Task: estimate the LAK on r2SCAN geometries result for an O atom (bonded to 1 In, 1 Ga and 2 Zn; 2.52 Å from the defect) at an O vacancy (charge 0; the missing O was bonded to 3 In and 1 Zn; nearest metals In at 1.3 Å, In at 2.1 Å, Zn at 2.2 Å, In at 2.9 Å and Ga at 3.0 Å) in amorphous InGaZnO4 (a-InGaZnO4) (remark: such values missed their lab check; a learned potential made the glass).
Answer: quadrupole coupling C_Q of ¹⁷O -2.08 MHz

Task: estimate the rev-vdW-DF2//r2SCAN+rVV10 result for the reaction O-H* + SiH3(NSi2H6) → O-SiH3* + disilazane (first ligand exchange) on hydroxylated (101) surface of α-cristobalite SiO2, 4.9 OH nm⁻², all single silanols (1.63 nm² supercell) (remark: r2SCAN+rVV10 missed its lab check on barriers).
Answer: activation barrier (from the adsorbed state) 0.72 eV, transition-state energy (relative to the separated reactants) 0.23 eV, reverse barrier (from the adsorbed products) 1.06 eV and overall barrier (largest rise from any state to a later one, desorption included) 0.72 eV